Simulation summary

SrCdOS [P6_3mc]; r2SCAN, with faces that PET-OMat relaxed and DFT didn't; formation energy of a 5 nm nanoparticle (slabs relaxed with an MLIP only) -1.804 eV per atom
BaZnF4 [Cmc2_1]; r2SCAN, with faces that PET-OMat relaxed and DFT didn't; formation energy of a 5 nm nanoparticle (slabs relaxed with an MLIP only) -3.359 eV per atom
NpOS [P4/nmm], face: (0 0 1); r2SCAN, with faces that PET-OMat relaxed and DFT didn't; formation energy of a 5 nm nanoparticle (slabs relaxed with an MLIP only) -2.762 eV per atom
BaPuN2 [R-3m]; r2SCAN, with faces that PET-OMat relaxed and DFT didn't; formation energy of a 5 nm nanoparticle (slabs relaxed with an MLIP only) -1.126 eV per atom
Y2GaH2 [P-3m1]; r2SCAN, with faces that PET-OMat relaxed and DFT didn't; formation energy of a 5 nm nanoparticle (slabs relaxed with an MLIP only) -0.530 eV per atom
ZnGeF6 [R-3]; r2SCAN, with faces that PET-OMat relaxed and DFT didn't; formation energy of a 5 nm nanoparticle (slabs relaxed with an MLIP only) -2.620 eV per atom
β-B2O3 [Cmc21]; r2SCAN, with faces that PET-OMat relaxed and DFT didn't; formation energy of a 5 nm nanoparticle (slabs relaxed with an MLIP only) -2.478 eV per atom
ordered Ba0.5Sr0.5O [P4/nmm]; r2SCAN, with faces that PET-OMat relaxed and DFT didn't; formation energy of a 5 nm nanoparticle (slabs relaxed with an MLIP only) -2.785 eV per atom
H-LaBO3; r2SCAN, with faces that PET-OMat relaxed and DFT didn't; formation energy of a 5 nm nanoparticle (slabs relaxed with an MLIP only) -3.272 eV per atom
GaRhF6 [R-3]; r2SCAN, with faces that PET-OMat relaxed and DFT didn't; formation energy of a 5 nm nanoparticle (slabs relaxed with an MLIP only) -2.265 eV per atom
fergusonite YNbO4; r2SCAN, with faces that PET-OMat relaxed and DFT didn't; formation energy of a 5 nm nanoparticle (slabs relaxed with an MLIP only) -3.376 eV per atom
NbGeSb [P4/nmm]; r2SCAN, with faces that PET-OMat relaxed and DFT didn't; formation energy of a 5 nm nanoparticle (slabs relaxed with an MLIP only) -0.202 eV per atom
ZnAlF5 [C2/c]; r2SCAN, with faces that PET-OMat relaxed and DFT didn't; formation energy of a 5 nm nanoparticle (slabs relaxed with an MLIP only) -3.232 eV per atom
Y2Fe2Br [P-6m2], face: (0 0 1); PBE, with faces that PET-OMat relaxed and DFT didn't; formation energy of a 5 nm nanoparticle (slabs relaxed with an MLIP only) -0.506 eV per atom
LiCrS2 [P-3m1], face: (0 0 1); r2SCAN+rVV10, with faces that PET-OMat relaxed and DFT didn't; formation energy of a 5 nm nanoparticle (slabs relaxed with an MLIP only) -1.234 eV per atom
GdAlSi [P-6m2], face: (0 0 1); r2SCAN, with faces that PET-OMat relaxed and DFT didn't; formation energy of a 5 nm nanoparticle (slabs relaxed with an MLIP only) -0.504 eV per atom